crystal	symmetry	case	functional	result	lab value
KVBr3	P63/mmc	-	r2SCAN+U+rVV10	largest atomic moment 2.53 μB; magnetisation 0.00 T; lead of parallel spins over the best other order -97 meV per magnetic atom	-
thortveitite-type Mn2P2O7	-	transition: Néel	r2SCAN+U fit to orders	Curie-Weiss temperature by the fit to orders -2 K; magnon bandwidth by the fit to orders 3 meV; magnon speed by the fit to orders 0.6 km/s	Curie-Weiss temperature = -13 K (polycrystal, magnetic susceptibility)